First-principles data

HSE12 run on GaAlSeSTe (Cc) finished: absorption edge at α = 10 μm⁻¹ = 3.756 eV, reflectance R at λ = 589 nm = 18.15 %, n(589 nm) = 2.485, optical extinction coefficient at a wavelength of 589 nm = 0.000, n(193 nm) = 2.750, optical extinction coefficient at a wavelength of 193 nm = 1.846
DFT-r2SCAN run on Ga₂SrS₄ (I422) finished: absorption edge at α = 10 μm⁻¹ = 4.071 eV, reflectance R at λ = 589 nm = 16.97 %, n(589 nm) = 2.401, optical extinction coefficient at a wavelength of 589 nm = 0.000, n(193 nm) = 2.909, optical extinction coefficient at a wavelength of 193 nm = 1.790
revPBE0 run on Sn4Ge4SeSTe6 (Pm) (remark: doubtful) finished: absorption edge at α = 10 μm⁻¹ = 1.406 eV, reflectance R at λ = 589 nm = 67.00 %, n(589 nm) = 8.545, optical extinction coefficient at a wavelength of 589 nm = 3.529, n(193 nm) = 1.213, optical extinction coefficient at a wavelength of 193 nm = 2.073
TASK run on Zr₂TiHfS₈ (C2) finished: absorption edge at α = 10 μm⁻¹ = 1.975 eV, reflectance R at λ = 589 nm = 30.37 %, n(589 nm) = 3.347, optical extinction coefficient at a wavelength of 589 nm = 0.575, n(193 nm) = 2.240, optical extinction coefficient at a wavelength of 193 nm = 1.660
ωB97X run on PbRhHfLi (F4̄3m) finished: absorption edge at α = 10 μm⁻¹ = 5.793 eV, reflectance R at λ = 589 nm = 26.11 %, n(589 nm) = 3.090, optical extinction coefficient at a wavelength of 589 nm = 0.000, n(193 nm) = 5.992, optical extinction coefficient at a wavelength of 193 nm = 1.803
HSE06+D3(BJ) run on AgCuN₂C₂O₂ (P1̄) finished: absorption edge at α = 10 μm⁻¹ = 3.811 eV, reflectance R at λ = 589 nm = 13.96 %, n(589 nm) = 2.193, optical extinction coefficient at a wavelength of 589 nm = 0.000, n(193 nm) = 1.741, optical extinction coefficient at a wavelength of 193 nm = 1.450
DFT-HSE06 run on beta-OsP4 (P-1) finished: absorption edge at α = 10 μm⁻¹ = 2.588 eV, reflectance R at λ = 589 nm = 37.40 %, n(589 nm) = 4.149, optical extinction coefficient at a wavelength of 589 nm = 0.005, n(193 nm) = 2.717, optical extinction coefficient at a wavelength of 193 nm = 3.149
mBJ run on BiSr₄Cs₂SbO₁₀ (C2/m) finished: absorption edge at α = 10 μm⁻¹ = 3.624 eV, reflectance R at λ = 589 nm = 9.568 %, n(589 nm) = 1.896, optical extinction coefficient at a wavelength of 589 nm = 0.000, n(193 nm) = 1.998, optical extinction coefficient at a wavelength of 193 nm = 0.787
r²SCANh run on MgAs2P2 (P21/c) finished: absorption edge at α = 10 μm⁻¹ = 2.379 eV, reflectance R at λ = 589 nm = 32.09 %, n(589 nm) = 3.599, optical extinction coefficient at a wavelength of 589 nm = 0.221, n(193 nm) = 2.227, optical extinction coefficient at a wavelength of 193 nm = 2.666
DFT-PBEsol run on Ti₂Ag₃LiK₄S₈ (P1) finished: absorption edge at α = 10 μm⁻¹ = 2.021 eV, reflectance R at λ = 589 nm = 24.74 %, n(589 nm) = 2.852, optical extinction coefficient at a wavelength of 589 nm = 0.567, n(193 nm) = 1.912, optical extinction coefficient at a wavelength of 193 nm = 1.279
r²SCAN-L run on Cd2Nb2O7 (C2/m) finished: absorption edge at α = 10 μm⁻¹ = 3.726 eV, reflectance R at λ = 589 nm = 13.61 %, n(589 nm) = 2.169, optical extinction coefficient at a wavelength of 589 nm = 0.000, n(193 nm) = 2.415, optical extinction coefficient at a wavelength of 193 nm = 0.893
HLE16 run on LiCuRuBr6 (R3) finished: absorption edge at α = 10 μm⁻¹ = 0.242 eV, reflectance R at λ = 589 nm = 19.74 %, n(589 nm) = 2.498, optical extinction coefficient at a wavelength of 589 nm = 0.462, n(193 nm) = 1.630, optical extinction coefficient at a wavelength of 193 nm = 0.072
TASK run on Ca2MgTe3 (Immm) finished: absorption edge at α = 10 μm⁻¹ = 4.211 eV, reflectance R at λ = 589 nm = 16.66 %, n(589 nm) = 2.379, optical extinction coefficient at a wavelength of 589 nm = 0.000, n(193 nm) = 2.541, optical extinction coefficient at a wavelength of 193 nm = 1.869
DFT-PBEsol run on SrGaTaO5 (C2/c) finished: absorption edge at α = 10 μm⁻¹ = 4.385 eV, reflectance R at λ = 589 nm = 13.77 %, n(589 nm) = 2.180, optical extinction coefficient at a wavelength of 589 nm = 0.000, n(193 nm) = 1.764, optical extinction coefficient at a wavelength of 193 nm = 1.145
PBEsol0 run on PtTiZr₂S₈ (P2/m) finished: absorption edge at α = 10 μm⁻¹ = 2.396 eV, reflectance R at λ = 589 nm = 31.70 %, n(589 nm) = 3.576, optical extinction coefficient at a wavelength of 589 nm = 0.029, n(193 nm) = 2.121, optical extinction coefficient at a wavelength of 193 nm = 1.591
DFT-r2SCAN run on Hg2Zn8S2Te5Se3 (C2) finished: absorption edge at α = 10 μm⁻¹ = 2.069 eV, reflectance R at λ = 589 nm = 28.62 %, n(589 nm) = 3.205, optical extinction coefficient at a wavelength of 589 nm = 0.526, n(193 nm) = 1.967, optical extinction coefficient at a wavelength of 193 nm = 2.086
PBE0 run on Li₂RbCs₃Sb₂ (Pm) finished: absorption edge at α = 10 μm⁻¹ = 2.760 eV, reflectance R at λ = 589 nm = 20.87 %, n(589 nm) = 2.682, optical extinction coefficient at a wavelength of 589 nm = 0.002, n(193 nm) = 1.096, optical extinction coefficient at a wavelength of 193 nm = 1.046
GW (G0W0@r²SCAN) run on TeSe₃O₈ (Pm) finished: absorption edge at α = 10 μm⁻¹ = 5.536 eV, reflectance R at λ = 589 nm = 11.82 %, n(589 nm) = 2.048, optical extinction coefficient at a wavelength of 589 nm = 0.000, n(193 nm) = 2.730, optical extinction coefficient at a wavelength of 193 nm = 1.111
DFT-HSE06 run on Ta₂Sr₃O₈ (R3̄m) finished: absorption edge at α = 10 μm⁻¹ = 7.184 eV, reflectance R at λ = 589 nm = 8.553 %, n(589 nm) = 1.827, optical extinction coefficient at a wavelength of 589 nm = 0.000, n(193 nm) = 2.242
DFT-PBEsol run on Pb₅SnS₃TeSe₂ (Cm) finished: absorption edge at α = 10 μm⁻¹ = 1.106 eV, reflectance R at λ = 589 nm = 58.73 %, n(589 nm) = 5.650, optical extinction coefficient at a wavelength of 589 nm = 3.245, n(193 nm) = 1.143, optical extinction coefficient at a wavelength of 193 nm = 1.546
DFT-HSE06 run on BeAg2SiTeSe3 (P1) finished: absorption edge at α = 10 μm⁻¹ = 3.165 eV, reflectance R at λ = 589 nm = 21.97 %, n(589 nm) = 2.764, optical extinction coefficient at a wavelength of 589 nm = 0.000, n(193 nm) = 2.209, optical extinction coefficient at a wavelength of 193 nm = 1.831
mBEEF run on In₂Cd₄CuNaS₈ (Amm2) finished: absorption edge at α = 10 μm⁻¹ = 2.424 eV, reflectance R at λ = 589 nm = 19.95 %, n(589 nm) = 2.577, optical extinction coefficient at a wavelength of 589 nm = 0.285, n(193 nm) = 2.407, optical extinction coefficient at a wavelength of 193 nm = 1.389
DFT-PBEsol run on GaAl₃InSb₅ (Cm) finished: absorption edge at α = 10 μm⁻¹ = 1.673 eV, reflectance R at λ = 589 nm = 44.79 %, n(589 nm) = 4.454, n(193 nm) = 0.715, optical extinction coefficient at a wavelength of 193 nm = 2.115
DFT-PBEsol run on pyrite-type SnO2 (Pa-3) finished: absorption edge at α = 10 μm⁻¹ = 3.234 eV, reflectance R at λ = 589 nm = 16.72 %, n(589 nm) = 2.355, n(193 nm) = 2.077, optical extinction coefficient at a wavelength of 193 nm = 1.097; vs measured: SnO2 (rutile, P42/mnm): refractive index = 2.006